When a free-standing (011) slab of nonpolar orthorhombic (Pbcn) HfO2 with 7 cation layers (indexed on a 4.9 × 5.7 × 5.2 Å cell, bare) is calculated with r2SCAN+rVV10 (remark: not checked against measurements), the specific surface energy (mean of both faces) is 2.1 J/m2, the energy with respect to the bulk monoclinic (P21/c) phase is 816.4 meV per cation, the parent bulk phase energy with the monoclinic (P21/c) bulk set to zero is 120.4 meV per cation and the absolute vacuum-level difference between the two surfaces is 0.00 eV.